First-principles data

wurtzite GaN alloyed with Mg and Zr at 16.7% and 16.7% of the cation sites, respectively, (0001) film with εxx = εyy = 0% in the film plane, one Ga₃₂Mg₈Zr₈N₄₈ SQS supercell, all dipoles reversed together via the layered hexagonal structure; LDA (remark: not checked against measurements); ferroelectric switching barrier: 326.1 meV per formula unit; energy of the switched state referenced to the as-built state, dopants staying on the same sites: -1.8 meV per formula unit; Psp (half the switching charge along c): 120.6 μC/cm2
polar o-HfO₂ with 6.25% of the cations replaced by Tb and 1.56% of the O sites left vacant as compensation, stress-free, single Hf₃₀Tb₂O₆₃ special quasirandom structure, lowest-barrier path found without constraints for polarization reversal in 32 formula units; PBEsol (remark: not checked against measurements); ferroelectric switching barrier: 49.7 meV per formula unit
Pca2₁ Hf₀.₅Zr₀.₅O₂ with Ge on 3.12% and Ti on 3.12% of the cation sites, σ = 0, one Hf₁₅Zr₁₅GeTiO₆₄ SQS supercell, coherent polarization reversal with polar/spacer layer exchange; r²SCAN+rVV10 (remark: not checked against measurements; another path to the same state is lower); ferroelectric switching barrier: 62.2 meV per formula unit
polar orthorhombic (Pca21) Hf0.5Zr0.5O2, (011) film at -2% biaxial strain, one quasi-random Hf16Zr16O64 cell, uniform polarization reversal through the tetragonal structure; HSE06 on r²SCAN+rVV10 geometries (remark: not checked against measurements); ferroelectric switching barrier: 52.0 meV per formula unit
ZrO₂ (Pca2₁) doped with Ti at 12.5% of the cation sublattice, biaxially strained (+2%) (111) film, single Zr₂₈Ti₄O₆₄ SQS, coherent polarization reversal, O-crossing path through Pbcm (cation planes traversed); HSE06 on r²SCAN+rVV10 geometries (remark: not checked against measurements; the polar phase is strongly distorted); ferroelectric switching barrier: 181.1 meV per formula unit
wurtzite AlN alloyed with Zn and Si at 16.7% and 16.7% of the cation sites, respectively, (0001)-oriented film at 0% biaxial strain, single Al₃₂Zn₈Si₈N₄₈ special quasirandom structure, lowest unconstrained polarization-switching path found for 48 formula units; HSE06 on r²SCAN+rVV10 geometries (remark: not checked against measurements); ferroelectric switching barrier: 90.6 meV per formula unit
Pca2₁ ZrO₂ with Y on 12.5% and W on 6.25% of the cation sites, stress-free, single Zr₂₆Y₄W₂O₆₄ special quasirandom structure, lowest-barrier path found without constraints for polarization reversal in 32 formula units; r²SCAN+rVV10 (remark: not checked against measurements; the path passes a structure below both polar states); ferroelectric switching barrier: 12.7 meV per formula unit
Y,Gd-codoped polar orthorhombic (Pca2_1) ZrO₂ with Y on 3.12% and Gd on 3.12% of the cation sites and compensating vacancies on 1.56% of the O sites, stress-free, single Zr₃₀YGdO₆₃ special quasirandom structure, lowest-barrier path found without constraints for polarization reversal in 32 formula units; LDA (remark: not checked against measurements); ferroelectric switching barrier: 25.0 meV per formula unit
polar o-HfO₂ with 6.25% of the cations replaced by Sc and 1.56% of the O sites left vacant as compensation, (001) film, -1% biaxial strain, Hf₃₀Sc₂O₆₃ SQS cell, homogeneous polarization switching with polar and spacer layers interchanged; LDA (remark: not checked against measurements); ferroelectric switching barrier: 64.6 meV per formula unit; energy of the switched state referenced to the as-built state, dopants staying on the same sites: 16.3 meV per formula unit; Psp (half the switching charge along c): 55.2 μC/cm2
Y,Ti-codoped polar orthorhombic (Pca2_1) HfO₂ with Y on 12.5% and Ti on 6.25% of the cation sites and compensating vacancies on 3.12% of the O sites, stress-free, single Hf₂₆Y₄Ti₂O₆₂ special quasirandom structure, lowest-barrier path found without constraints for polarization reversal in 32 formula units; r²SCAN (remark: not checked against measurements; the polar phase is strongly distorted); ferroelectric switching barrier: 49.0 meV per formula unit
polar orthorhombic (Pca21) Hf0.5Zr0.5O2 with Ga on 12.5% of the cation sites and compensating vacancies on 3.12% of the O sites, (001) film at -2% biaxial strain, one quasi-random Hf14Zr14Ga4O62 cell, uniform polarization reversal through the tetragonal structure; PBEsol (remark: not checked against measurements; the tetragonal structure is distorted); ferroelectric switching barrier: 92.4 meV per formula unit; energy of the switched state referenced to the as-built state, dopants staying on the same sites: 68.3 meV per formula unit; Psp (half the switching charge along c): 46.2 μC/cm2
wurtzite Al0.67Sc0.33N with Ca on 2.08% of the cation sites and Si on 2.08% of the cation sites, stress-free, one quasi-random Al30Sc16SiCaN48 cell, uniform polarization reversal through the layered hexagonal structure; r²SCAN (remark: not checked against measurements); ferroelectric switching barrier: 101.5 meV per formula unit; energy of the switched state referenced to the as-built state, dopants staying on the same sites: 9.8 meV per formula unit; Psp (half the switching charge along c): 111.1 μC/cm2